Calculated properties

| compound | case | method | remark | result |
|---|---|---|---|---|
| gas-phase reaction Al(Me-amd)Cl2 → Al(Me-amd)Cl + Cl | Me-amd: N,N'-dimethylacetamidinate | a collision-limit estimate on r2SCAN-D4//PBE0-D3(BJ) with Lindemann falloff | not checked against measurements | log10 of the upper limit to the rate constant in s⁻¹ at 300 °C in 100 Pa of N₂ -29.1 |
| pristine ruthenium (0001) substrate | surface Ru atom (bonded to H and 9 Ru; level with the adsorbate-free surface's top heavy atom; one of 2 alike) beside the adsorbed product of the step Et* → CH2=CH2* + H* (earlier: Et is adsorbed alone), surface coverage 0.99 nm⁻² | r2SCAN+rVV10 | the product may have lower forms | bond distance R(Ru–H) 1.90 Å; minimum Ru–Ru bond length 2.58 Å; longest Ru–Ru bond length 2.80 Å |